| formula | space group | system | method | remark | result |
|---|---|---|---|---|---|
| orthorhombic Cu$_{2}$GeSTe$_{2}$ | Imm2 | under +0.75% shear between [100] and [010] | r2SCAN | - | density of states within about 0.2 eV of the Fermi level 0.256 states/eV per atom; energy relative to the unstrained cell 0.080 meV/atom; shear stress 0.145 GPa |
| monoclinic VFe$_{2}$Pt$_{2}$ | C2/m | - | r2SCAN-L | doubtful | density of states within about 0.2 eV of the Fermi level 0.825 states/eV per atom; spin polarisation near the Fermi level -21.32 %; largest spin moment on one atom 2.731 μB |
| Sn3S2Te4 | P3m1 | - | vdW-DF-C09 | - | density of states within about 0.2 eV of the Fermi level 0.411 states/eV per atom |
| rhombohedral Ta$_{5}$CN$_{4}$ | R$\bar{3}$m | - | r2SCAN | - | density of states within about 0.2 eV of the Fermi level 0.339 states/eV per atom |